Computed values

We ran PBEsol (partly with r2SCAN force constants) + T-matrix on interstitial Li in ZnInGaO4 [R3m] (ordered model, charge +1) (remark: not checked against measurements; the defect's scattering is probably a little low; a charged defect's resonance can depend on the cell's size; the real, disordered material conducts heat much less well) and found that its lowest resonant phonon-scattering frequency, sharp or broad, from the scattering phase shifts is 3.9 THz.